Calculated properties

formula; symmetry; case; functional; change in distance of the outermost Te atoms from the slab midplane on relaxation [Å]
Sc5Te4; #87; (110) facet, terminated by Te over Sc; r2SCAN+rVV10; -0.04